We ran rev-vdW-DF2 on an ordered monolayer of the thiol C12H26S (R-SH → RS* + H*, R = dodecyl, H* on a surface anion) on bare monoclinic WO3(001) (3.69 molecules per nm², 2 per cell) (remark: this kind of calculation missed its lab check; such tilts were far too large; protons moved, so the layer isn't quite the equation's product) and found that its mean tilt angle θ of the tails relative to the surface normal is 49 deg.
When an O atom (bonded to 2 In, 1 Ga and 1 Zn at 1.84 to 2.35 Å) in amorphous InGaZnO4 (cooled at 270 K/ps) (defect-free, quenched sample 4) is calculated with HSE06 on r²SCAN geometries (remark: such values missed their lab check; a learned potential made the glass), the NQCC C_Q for ¹⁷O is -1.94 MHz.
We ran ωB97M-V//PBE0-D3(BJ) on the gas-phase reaction GeCl4 + NH3 → GeCl3(NH2) + HCl (remark: not checked against measurements; the barrier from the reactants' complex may be much higher) and found that its one-step activation enthalpy at 298 K relative to the separated reactants is 67.8 kJ/mol, its ΔG‡ (298 K, 1 bar), one step, relative to separated reactants is 110 kJ/mol, its ΔG‡ (500 K, 1 bar), one step, relative to separated reactants is 139 kJ/mol and its ΔG‡ (700 K, 1 bar), one step, relative to separated reactants is 169 kJ/mol.
We ran transition-state theory on HSE06-D3(BJ)//r²SCAN+rVV10 on the reaction [C4H12NSi]* + Mo(C6H6)2 → [C4H12NSi]Mo(C6H6)* + C6H6 at a full inhibitor layer of bis(dimethylamino)dimethylsilane (bound by SiMe2(NMe2)2 + H* → SiC4H12N* + C2H7N; 1.8 per nm²) on amorphous Al2O3 with 7.2 OH per nm² (1.11 nm² cell, gas at 10 Pa) (remark: not checked against measurements; from a constrained structure, not a true saddle; one patch of a glass that a learned potential made; the slab has a lower form; the true top may be higher; with estimated vibrations) and found that its Arrhenius activation energy for reaction from the adsorbed state (250 °C) is 2.58 eV and its log10[k(250 °C)/s⁻¹] for the adsorbed precursor state reacting is -11.3.
We ran ωB97M-V//ωB97X-D3(BJ) on the gas-phase dissociation SbEtCl2⁺ → SbCl2⁺ + C2H5 (remark: not checked against measurements) and found that its dissociation energy D_0 is 1.67 eV.
When the gas-phase dissociation TaCl5(C2H4)⁺ (rearranged) → TaCl5⁺ + C2H4 is calculated with ωB97M-V//ωB97X-D3(BJ) (remark: not checked against measurements), the dissociation energy D_0 is 1.25 eV.
We ran HSE06 hybrid DFT on the N vacancy complexed with a P dopant on a Si site (VN–PSi) in beta-Si3N4 (charge +1, spin 1/2, on the N site with 3 Si at a mean 1.74 Å, about C1 symmetry, nucleus: P with 3 N at 1.68 Å, part of the defect and with the most spin) (remark: this charge is never the stable one; the isotropic part lacks core polarization) and found that its ³¹P isotropic hyperfine interaction a_iso is 1671 MHz and its axial hyperfine parameter b of phosphorus-31 (with A∥ = a + 2b) is 113 MHz.
We ran r²SCAN with a full core hole on the mean spectrum of 8 random O atoms in amorphous mixed oxide of indium, gallium and zinc in the atomic proportions 5:1:6 (undefected host, quenched structure no. 3, broadening width 1 eV, energies corrected to reproduce the experimental peak in ZnO) (remark: not checked against measurements; a learned potential made the glass) and found that its X-ray absorption cross section at the single peak of the oxygen K edge is 0.91 Mb.
When the Zn vacancy complexed with a Li dopant on a Zn site (VZn–LiZn) in wurtzite ZnO (space group P6_3mc) (energetically preferred configuration in each charge state) is calculated with r2SCAN meta-GGA (remark: not checked against measurements), the Ω_rel for q = -2 with E_F at the valence-band maximum is -3.3 Å3, the V_rel (q = -2, E_F = CBM) is -6.6 Å3, the dE_f/dε_∥ ((001) biaxial strain, tension positive, charge state -2, E_F = E_VBM) is 35 meV/%, the strain derivative of the defect formation energy for uniaxial stress along [100] (tensile strain positive), charge state -2, E_F at the VBM, minimum over defect orientations is 7 meV/% and the max. dE_f/dε over orientations (uniaxial stress ∥ [100], tensile ε > 0, q = -2, E_F = E_VBM) is 14 meV/%.
When the reaction SiF2I2* → SiFI2* + F* on Si-terminated hexagonal MoSi2(10-11) is calculated with rev-vdW-DF2, the breaking Si-F bond distance at the TS is 1.81 Å, the magnitude of the imaginary frequency at the transition state in the rigid-slab approximation is 65 cm^-1, the net atomic Bader charges summed over the adsorbate in the transition state is -0.49 e and the ZPE correction to E_a,fwd is -0.04 eV.
We ran rev-vdW-DF2//r²SCAN+rVV10 on the etch step *Mg + *OH + HCl(g) → *Mg-Cl + H2O(g) (HCl turning OH into H2O) on hydroxylated MgO(111), with 13.1 bridging OH per nm² (computational cell spanning 0.91 nm² in the surface plane) (remark: not checked against measurements; a barrierless path may exist; a higher saddle may lie on the way; the saddle covers only a later part of the step; the saddle may be that of another motion) and found that its reaction barrier relative to the initial structure of the pathway is 0.78 eV, its ΔE‡ measured from the separated reactants is -0.26 eV and its maximum energy increase from any state to any later state along the reaction path, counting desorption is 0.78 eV.
When the reaction MoO(OH)I2* → MoOI2* + OH* on Mo(321) is calculated with harmonic transition-state theory on optB88-vdW//rev-vdW-DF2 (remark: the same calculation in rev-vdW-DF2 missed its lab check on barriers; a bond is so stretched that an adsorbate may be little more than its pieces; the barrier may be far too high, as the path may not begin at the reactant's lowest pose), the log10(k_f/s⁻¹) at 200 °C is 8.9, the log10(k_f/s⁻¹) at 300 °C is 9.6, the log10(k_f/s⁻¹) at 400 °C is 10.1 and the lg(k_rev/s⁻¹) at 300 °C, site-normalised, unit coverages is 3.9.
When the reaction SiCl2* → SiCl* + Cl* on Si-terminated ZrSi2(021) (axes c < a < b) is calculated with optB88-vdW//rev-vdW-DF2 (remark: not checked against measurements), the reaction energy relative to isolated adsorbed species, without coadsorbate interactions is -0.77 eV.
When the gas-phase reaction CrO2(NMe2)2 → CrO2(NMe2) + NMe2 is calculated with r²SCAN-D4//PBE0-D3(BJ) (remark: not checked against measurements), the ΔH_diss(298 K) of the bond is 249.5 kJ/mol.
When an Y dopant on a Ta site (YTa) in rocksalt TaC (space group Fm-3m) is calculated with r2SCAN meta-GGA (remark: not checked against measurements), the principal value of the isotropic elastic dipole tensor, P (positive = expansive) is 14.3 eV.
We ran HSE06 on r²SCAN+rVV10 geometries on a freestanding (100)-oriented monoclinic ZrO2 (P21/c) thin film with a thickness of 6 cation layers (2×1 surface cell, no adsorbates) (remark: not checked against measurements) and found that its specific surface energy (mean of both faces) is 1.6 J/m2, its energy measured from that of the bulk P21/c monoclinic structure is 467.9 meV per cation and its magnitude of the vacuum-level step across the film is 0.00 eV.
When polar orthorhombic (Pca21) Hf0.5Zr0.5O2 with Sc on 6.25% of the cation sites and compensating vacancies on 1.56% of the O sites ((001) thin film under 0% biaxial strain, one quasirandom Hf15Zr15Sc2O63 supercell) is calculated with r2SCAN meta-GGA (remark: not checked against measurements), the tr(ε^S)/3 (static, relative) is 23.3, the static dielectric constant perpendicular to the film plane at constant strain is 25.0, the mean high-frequency relative permittivity is 4.83, the κ along the long axis a (static, fixed strain) is 20.3, the clamped static relative permittivity along b is 24.8 and the static k value along the polar c axis at fixed strain is 25.0.
When Si–H bond cleavage in SiF3-H by HF2⁻ in aqueous solution (3 additional explicit water molecules, 1 M etchant, associative mechanism) is calculated with DLPNO-CCSD(T)/CBS//B3LYP-D4 plus ωB97M-V/SMD solvation (remark: this method missed its lab check; no saddle was found, so a constrained structure stands in for it; in ωB97M-V/SMD it lies below a neighboring minimum, so is no barrier from that side), the G(TS1) − G(separated reactants) for Si–F formation at 25 °C is 30.5 kJ/mol.
We ran PBE0-D3(BJ)//ωB97X-D3(BJ) on gaseous Al2Me6 (name: trimethylaluminium dimer) and found that its IP_vert is 9.01 eV and its IP_ad is 8.27 eV.
When EtCp adsorbed on Ni/Si-terminated NiSi(010) (axes b < a < c) is calculated with optB88-vdW//rev-vdW-DF2 (remark: the same calculation in rev-vdW-DF2 missed its lab check), the formation energy relative to CH4(g) and H2(g) is 5.22 eV.
We ran a mean-field microkinetic model on RPBE//rev-vdW-DF2 (worse than guessing on published processes) on thermal atomic layer deposition of Rh on Rh(111) from RhH(CO)4 and N2O, with RhH(CO)4 dosed first (doses: 10 Pa for 2 s then 100 Pa for 10 s, with 5 s purges) (remark: this model missed its lab check; the model has no sink for the precursor's carbon, so any that stays limits growth; unlimited, CVD-like growth from an endless supply of gas) and found that its net growth per cycle of rhodium at a deposition temperature of 100 °C is 3200 atoms/nm², its net growth per cycle of rhodium at a deposition temperature of 200 °C is 160000 atoms/nm², its net growth per cycle of rhodium at a deposition temperature of 300 °C is 150000 atoms/nm² and its net growth per cycle of rhodium at a deposition temperature of 400 °C is 140000 atoms/nm².
We ran scalar-relativistic ωB97M-V on the boron–lead neutral-atom pair in isolation (lowest state found, impact parameter b = 0, vs. E_cm) (remark: not checked against measurements) and found that its closest-approach distance at 300 eV is 0.653 Å, its closest-approach distance at 1000 eV is 0.4385 Å and its closest-approach distance at 3000 eV is 0.2859 Å.
When wurtzite-structure AlN with 4.17% of its cation sites occupied by Nd (fully relaxed, single Al46Nd2N48 SQS) is calculated with DFT-LDA (remark: the same calculation in r2SCAN+rVV10 missed its lab check), the high-frequency dielectric constant perpendicular to the c axis is 4.71 and the ε_zz^∞ (z ∥ c) is 4.88.
When Ga-vacancy-assisted migration of Ga-site Mg in α-GaN (path: the lowest for long-range travel within one plane, charge -4) is calculated with GGA-PBEsol (remark: the pair may not be bound; not checked against measurements), the migration barrier E_m is 2.05 eV.
We ran RPBE on rescaled rev-vdW-DF2 geometries on a single Ga_Si defect 1.9 Å beneath the Si-terminated NbSi2(10-12) surface (remark: the same calculation in rev-vdW-DF2 missed its lab check on pure metals) and found that its E_subst for Ga replacing Si, with μ(Ga) = E(GaH3, gas) − (3/2)E(H2, gas) and μ(Si) = E(solid Si) per atom is -0.35 eV and its energy change on moving the impurity to this site from an equivalent site 4.1 Å below the surface is 0.21 eV.
When an O atom (bonded to 3 Zn; 3.64 Å from the defect) at an O vacancy (charge 0; the missing O was bonded to 2 In and 2 Zn; nearest metals In at 1.5 Å, Zn at 1.9 Å, In at 2.6 Å, Zn at 3.0 Å and Zn at 3.0 Å) in amorphous In-Zn oxide (In:Zn = 1:2) is calculated with HSE06 on r²SCAN geometries (remark: such values missed their lab check; a learned potential made the glass), the NQCC C_Q for ¹⁷O is 4.78 MHz.
We ran DD-RSH-CAM on interstitial Al in rhombohedral Sb2Te3 (space group R-3m) (remark: this charge state isn't settled) and found that its closest aluminum–tellurium distance, charge state +1 is 2.64 Å.
We ran r²SCAN-D4//ωB97X-D3(BJ) on the gas-phase dissociative ionization e⁻ + HfCp(NMe2) → Hf(NMe2) + Cp⁺ + 2 e⁻ (remark: not checked against measurements) and found that its thermochemical threshold E_th(0 K) is 12.37 eV.
We ran LAK ΔSCF on r²SCAN geometries on a Zr atom (bonded to 7 O at 2.06 to 2.43 Å and 1 N at 2.82 Å; 2.9 Å into the amorphous ZrO2 from the electrode's outer plane) in a stack of non-crystalline ZrO2 confined between the (001) faces of two TiN electrodes (remark: atoms' shifts narrowly missed their lab check; one small model of the interface; the stack has a lower, rebuilt form; a final state screened by an electron from the metal, up to 1 eV under the poorly screened one; the oxide's binding energies are probably too high) and found that its Zr 3d binding-energy shift from gaseous ZrF4 (Fermi-level reference for the solid, vacuum-level reference for the gas) is -8.31 eV.
When a H interstitial complexed with a S dopant on an O site (H(i)–S(O)) in m-HfO2 (charge -1, at a 3-fold site of O, C1 symmetry, local vibrational mode: the highest of 3) is calculated with HSE06 at r²SCAN's lattice, the harmonic vibrational frequency is 1614 cm^-1.
When a surface Si atom (bonded to 3 Si, and to P of the adsorbate; 0.5 Å below the adsorbate-free surface's top heavy atom) beside intact adsorbed PH3 on bare Si(100) in the p(2×2) buckled-dimer reconstruction (at a coverage of 0.85/nm²) is calculated with r²SCAN ΔSCF on r²SCAN+rVV10 geometries (remark: its lab check passed, but had no case like this), the binding energy E_b of the silicon 2p3/2 level with respect to the vacuum level of the surface without adsorbates (calibrated to one measured line) is 104.83 eV, the Si 2p3/2 core-level shift with respect to the substrate line is 0.59 eV, the Si 2p3/2 XPS shift due to initial-state effects, measured from the substrate's own peak is 0.46 eV and the final-state (screening) contribution to the Si 2p3/2 binding energy shift from the substrate line is 0.13 eV.
When the O vacancy complexed with an Al dopant on a Hf site (VO–AlHf) in ordered Hf0.5Zr0.5O2 (space group Pc) (polar orthorhombic phase, Hf and Zr in alternate (001) planes, charge 0, spin 1/2, on the O site with 2 Hf and 2 Zr at a mean 2.19 Å, about C1 symmetry, nucleus: Al with 6 O at 1.90 to 2.14 Å, part of the defect, 3.79 Å from the atom with the most spin) is calculated with HSE06 hybrid DFT (remark: the isotropic part lacks core polarization), the ²⁷Al isotropic hyperfine coupling constant is 0.08 MHz and the ²⁷Al dipolar hyperfine coupling b (A_∥ = a_iso + 2b) is 0.37 MHz.